| Crystal | Space group | Theory | Band center of the strongest IR absorption [cm^-1] | Integrated intensity of the strongest infrared absorption band [km/mol] | Total intensity of the IR-active modes [km/mol] | Maximum polar LO phonon wavenumber [cm^-1] |
|---|---|---|---|---|---|---|
| Gd$_{2}$RuO$_{6}$ | #15 | r²SCAN and HSE06 | 735 | 903 | 7923 | 817 |
| SrGa$_{2}$O$_{4}$ | #4 | DFT (r2SCAN) | 506 | 428 | 3784 | 801 |
| Cs$_{3}$Bi$_{2}$Br$_{9}$ perovskite | - | r²SCAN+rVV10 and r²SCAN | 131 | 685 | 1674 | 190 |
| ilmenite TiSnO$_{3}$ | - | r²SCAN+rVV10 and r²SCAN | 261 | 2615 | 7701 | 741 |
| CrHfF$_{6}$ | #139 | r²SCAN+U and HSE06 | 517 | 1508 | 2674 | 645 |
| SrS$_{2}$O$_{7}$ | #2 | DFT (r2SCAN) | 1264 | 1206 | 5274 | 1348 |
| β-K$_{2}$Te$_{2}$ | - | r²SCAN+rVV10 and r²SCAN | 132 | 90.6 | 224 | 149 |
| CsTlO$_{2}$ | #166 | DFT (r2SCAN) | 223 | 1823 | 2380 | 407 |
| Cs$_{2}$CuCl$_{4}$ | #62 | r²SCAN+rVV10 and HSE06 | 302 | 198 | 637 | 328 |
| Sr(OH)Cl·4H$_{2}$O | #2 | r²SCAN+rVV10 and r²SCAN | 2650 | 5014 | 17268 | 3717 |
| Nb$_{3}$SBr$_{7}$ | #156 | r²SCAN+rVV10 and r²SCAN | 187 | 411 | 928 | 438 |
| BaMgSiS4 | P21/m | DFT (r2SCAN) | 575 | 671 | 2986 | 614 |
| BaPd(SeO$_{3}$)$_{2}$ | #15 | DFT (r2SCAN) | 632 | 1845 | 4989 | 844 |
| Y$_{3}$Au$_{3}$Bi$_{4}$ | #220 | r²SCAN+rVV10 and r²SCAN | 125 | 1286 | 1511 | 151 |
| CsSmCdSe$_{3}$ | #63 | r²SCAN+rVV10 and r²SCAN | 115 | 366 | 1001 | 216 |
| BaSn(PO$_{4}$)$_{2}$ | #147 | DFT (r2SCAN) | 1016 | 4162 | 8430 | 1179 |
| LiUO$_{2}$(AsO$_{4}$)·4H$_{2}$O | #85 | r²SCAN+rVV10 and r²SCAN | 3423 | 4230 | 16984 | 3522 |
| YAuO$_{3}$ | #11 | DFT (r2SCAN) | 546 | 610 | 3142 | 710 |
| cotunnite-type PbBr$_{2}$ | #62 | r²SCAN+rVV10 and r²SCAN | 51 | 162 | 448 | 151 |
| LiSO$_{3}$F | #12 | r²SCAN+rVV10 and r²SCAN | 1256 | 643 | 2634 | 1413 |
| Rb2GeSi3O9 | P63/m | DFT (r2SCAN) | 963 | 3113 | 10433 | 1146 |
| ZnIn$_{2}$Te$_{3}$S | #1 | r²SCAN+rVV10 and r²SCAN | 288 | 379 | 1472 | 307 |
| Bi$_{2}$MgO$_{4}$ | #135 | DFT (r2SCAN) | 484 | 1491 | 5090 | 686 |
| MgInTiS$_{4}$ | #74 | r²SCAN+U and HSE06 | 218 | 543 | 3459 | 406 |